Simulation summary

Si at a Σ17(530)[001] STGB of bcc Mo, energetically preferred site, 0.87 nm² of boundary area per solute atom / r2SCAN / shortest Si-Mo distance from the solute: 2.45 Å / Bader charge of the Si solute: -0.57 e / Voronoi volume of the Si solute: 15.4 Å³